| Formula | Symmetry | Functional | Mean electron effective mass [m_e] |
|---|---|---|---|
| monoclinic Al3GaSb4O16 | C2, monoclinic | PBEsol | 0.27 |